formula; symmetry; theory; hole effective mass mh* harmonically averaged over directions [m_0]
BaLaO₆I; P312; PBEsol; 1.386